Computed values

1. ordered Sn0.5Si2.5N4 in #166: PET-OMat-S (machine-learned potential) enthalpy of formation -0.65 eV per atom
2. ordered PtNiSi0.5Ge1.5 in #6, +0.5% uniaxial strain parallel to [001]: MACE-MPA-0 (machine-learned potential) E_strained − E_unstrained 0.106 meV/atom, uniaxial stress σ (positive in tension) 0.473 GPa
3. IrCuAl2 in P4/mmm: MACE-MPA-0 (machine-learned potential) (remark: without LO-TO splitting) highest phonon wavenumber at q = 0 (without LO–TO splitting) 358 cm^-1
4. hexagonal Ta5Si3 in P63/mcm: DFT (PBE) enthalpy of formation -0.50 eV per atom [measured: Ta5Si3 (I4/mcm): formation enthalpy -76 kcal/mol (298 K)]